First-principles data

InGaZnO<sub>4</sub> (amorphous), Zn atom (neighbours O at 1.89, 2.00, 2.01 and 2.14 Å; nearest metal Zn at 3.10 Å), undefected host, quenched structure no. 6 | LAK ΔSCF on r2SCAN geometries (remark: not checked against measurements; a learned potential made the glass) | core-level Zn 2p binding-energy shift (relative to its element's mean in the defect-free film): -0.26 eV